Simulation summary

At the BEEF-vdW level, Zr2AlB6 (space group R-3m) shows a V/N of 9.8 Å³/atom.